At the r2SCAN-D4/SMD//B3LYP-D4 level, the aqueous reaction H2O + Sc(OH)2(NHSc(OH)2(H2O))(H2O) → Sc(OH)2(NH2)(H2O) + Sc(OH)3(H2O) (undissociated molecules at 1 mol/L in pure water, no explicit solvent) (remark: checked against only a few measurements) shows a Gibbs free energy of reaction at 25 °C of -45.8 kJ/mol.